## Sc3As2Se (space group P63/mmc), +3% uniaxial strain along [0001], other dimensions held
DFT-PBEsol results
D(E) averaged from about 0.4 eV below to about 0.4 eV above E_F: 0.334 states/eV per atom
energy relative to the unstrained structure: 8.400 meV atom⁻¹
uniaxial stress σ (positive in tension): 4.467 GPa

## Sr₂AuAl (space group Amm2)
DFT-r2SCAN results
lattice parameter a: 4.579 Å
cell parameter along the b axis: 4.992 Å
unit-cell edge length c: 11.11 Å
density: 5.219 g/cm³
mean NN distance: 2.921 Å

## Sr₂Cu₂Cr₂TeS₅ (space group Pm)
DFT-HSE06 results
magnetization M: 0.50 μB/atom

## ZrTiSnS₆ (space group R3)
PET-MAD-S 1.6+D3(BJ) (machine-learned potential) results
remark: without LO-TO splitting
ω_max(Γ): 362 cm-1

## LiIn7 (space group Fm-3m)
DFT-r2SCAN results
formation energy from the elements: -0.09 eV atom⁻¹

## Mn₆FeGaO₂ (space group Fm3̄m), constrained to the Mn₆FeGaN₂ lattice
DFT-PBEsol results
magnetization M: 0.10 μB/atom

## Sc₆CuTeSe (space group P6̄2m)
DFT-PBEsol results
atomic volume: 20.2 Å^3/atom

## Zr2FeZn3 (space group P63/mmc)
DFT-PBEsol results
remark: without LO-TO splitting
ω_max(Γ): 302 cm-1